DFT results

## GeSi<sub>2</sub> (P-3m1)
DFT (PBE) results
conduction-band effective mass: 0.29 mₑ

## NaLiSe2 (P63/mmc), on the lattice of NaLiS2
DFT (PBEsol) results
conduction-band effective mass: 0.49 mₑ

## PbSi<sub>3</sub>C<sub>4</sub> (P3m1)
GFN1-xTB (tight binding) results
conduction-band effective mass: 0.54 mₑ

## Hf<sub>2</sub>ZrTiO<sub>8</sub> (I-42m)
r2SCAN meta-GGA results
conduction-band effective mass: 2.76 mₑ

## Al4PSb3 (Pmm2), +1% biaxial strain in the (001) plane
revPBE+D3 results
conduction-band effective mass: 0.22 mₑ

## Cd<sub>5</sub>S<sub>4</sub>Se (Imm2), uniaxial [001] strain of +2.4%, laterally clamped
DFT (PBEsol) results
conduction-band effective mass: 0.09 mₑ

## K<sub>2</sub>SnGeCl<sub>6</sub> (Pm), biaxially strained by -1.5% in the (100) plane
DFT-LDA results
conduction-band effective mass: 0.85 mₑ

## edgarbaileyite (Hg<sub>6</sub>Si<sub>2</sub>O<sub>7</sub>), uniaxial [100] strain of -1.6%
PBE+D3(BJ) results
conduction-band effective mass: 0.69 mₑ

## 2H-WSe<sub>2</sub>, biaxially strained by -0.5% in the (0001) plane
DFT-LDA results
conduction-band effective mass: 0.42 mₑ

## K2MnF6 (Fm-3m)
DFT (PBEsol) results
remark: doubtful
conduction-band effective mass: 7.89 mₑ

## LaCuSTe (P2<sub>1</sub>/c), biaxially strained by -1.5% in the (010) plane
PBE+D3 results
conduction-band effective mass: 0.25 mₑ

## wurtzite CdTe (P6<sub>3</sub>mc)
r2SCAN+rVV10 results
conduction-band effective mass: 0.09 mₑ
measured: CdTe (zincblende, F-43m): electron mass 0.096 m_e (298 K)

## ZrSnGeSi<sub>3</sub>N<sub>8</sub> (R3m), uniaxial [0001] strain of +1.2%
DFT (PBEsol) results
conduction-band effective mass: 0.20 mₑ

## Sn<sub>2</sub>GeSiO<sub>8</sub> (Cmm2)
WC results
conduction-band effective mass: 0.21 mₑ

## Cd<sub>4</sub>SnSiO<sub>8</sub> (F-43m)
DFT (PBEsol) results
conduction-band effective mass: 0.19 mₑ

## ZnIn<sub>2</sub>SiO<sub>6</sub> (R-3), biaxially strained by +1% in the (0001) plane
DFT (PBE) results
conduction-band effective mass: 0.20 mₑ